Simulation summary

## NbTa$_{2}$CN$_{2}$ (P3m1)
PBEsol results
energy of formation: -1.00 eV/atom

## Ta3W13 (Amm2)
MACE-MPA-0 (machine-learned potential) results
energy of formation: -0.07 eV/atom

## MnTe$_{4}$ (P4/mcc)
rev-vdW-DF2 results
remark: not the ground state
energy of formation: 0.07 eV/atom

## Pt3Cu4 (R3)
PET-MAD-S 1.6 (machine-learned potential) results
energy of formation: -0.12 eV/atom

## NbMg$_{5}$O$_{6}$ (C2/m)
PBEsol results
energy of formation: -2.35 eV/atom

## HfTeSe$_{4}$ (P2/m), 2D sheet, 1 layer
PET-OMAD-S+D3(BJ) (machine-learned potential) results
energy of formation: -0.47 eV/atom

## Ga$_{3}$Co$_{4}$Ge (P4/mmm)
HSE06 results
remark: doubtful: it includes the strain energy of another functional's geometry
energy of formation: -0.10 eV/atom

## IrRu$_{3}$ (Imm2)
PET-OMAD-S (machine-learned potential) results
energy of formation: -0.03 eV/atom

## Ba$_{2}$GeNAs (P2$_{1}$/m)
PBEsol results
energy of formation: -0.79 eV/atom

## CsRbH2Br4 (I422)
vdW-DF-cx results
energy of formation: -1.42 eV/atom

## Nb$_{8}$BC$_{3}$ (C2/m)
MACE-MPA-0 (machine-learned potential) results
energy of formation: -0.46 eV/atom

## AlRu$_{2}$P (Cmcm)
PBEsol results
energy of formation: -0.64 eV/atom

## NiFe$_{2}$W (I$\bar{4}$m2)
PBEsol results
energy of formation: -0.02 eV/atom

## Na4Cd4P2BiSb (Pm)
r2SCAN results
energy of formation: -0.36 eV/atom

## IrMnCl$_{6}$ (C2), 2D sheet, 1 layer
r2SCAN+rVV10 results
energy of formation: -1.02 eV/atom

## La5As4Bi (R-3m)
N12 results
remark: doubtful: it includes the strain energy of another functional's geometry
energy of formation: -1.33 eV/atom

## Cu$_{2}$Ca$_{3}$O$_{4}$Br$_{2}$ (I4/mmm), 2D sheet, 1 layer
r2SCAN+D3(BJ) results
energy of formation: -2.16 eV/atom

## Sc$_{3}$Zr$_{5}$Si (Fmm2)
PBEsol results
energy of formation: -0.16 eV/atom

## CuRh$_{3}$ (P$\bar{6}$m2)
r2SCAN+SOC results
remark: doubtful: it includes the strain energy of another functional's geometry
energy of formation: 0.07 eV/atom

## Ag$_{2}$GeS$_{3}$ (P2$_{1}$/c)
r2SCAN results
energy of formation: -0.30 eV/atom
experiment: Ag2GeS3 (Cmc21): formation enthalpy = -198 kJ/mol, or -0.342 eV/atom (298 K, EMF)

## Sc2SnO2 (I4/mmm)
LDA results
energy of formation: -2.76 eV/atom

## K2BC3N3 (Fdd2)
SevenNet-0 (machine-learned potential) results
energy of formation: -0.32 eV/atom

## ordered SrSe$_{0.8}$Te$_{0.2}$ (I4/m)
MACE-MPA-0 (machine-learned potential) results
energy of formation: -2.00 eV/atom

## LaBi2Sn3O6Br3 (Cm)
HSE06 results
energy of formation: -1.59 eV/atom

## Na$_{5}$H$_{4}$F (C2/m)
optB88-vdW results
remark: doubtful: it includes the strain energy of another functional's geometry
energy of formation: -0.90 eV/atom

## InPd$_{7}$ (I4/mmm)
SG4 results
remark: doubtful: it includes the strain energy of another functional's geometry
energy of formation: -0.23 eV/atom

## Rh3In (I4/mmm)
r2SCAN+SOC results
energy of formation: -0.21 eV/atom

## PtSr$_{2}$I (P2$_{1}$/m)
r2SCAN+SOC results
remark: doubtful: it includes the strain energy of another functional's geometry
energy of formation: -1.27 eV/atom

## In3GaAs4 (Amm2)
PET-OMat-S+D3(BJ) (machine-learned potential) results
energy of formation: -0.11 eV/atom

## TeP$_{2}$O$_{6}$F$_{2}$ (P$\bar{3}$), 2D sheet, 1 layer
rev-vdW-DF2 results
energy of formation: -2.02 eV/atom

## MgSc2Ge2 (P4/mbm)
N12 results
remark: doubtful: it includes the strain energy of another functional's geometry
energy of formation: -0.74 eV/atom

## Cd$_{2}$SPo (I$\bar{4}$2d)
MS0 results
remark: doubtful: it includes the strain energy of another functional's geometry
energy of formation: -0.41 eV/atom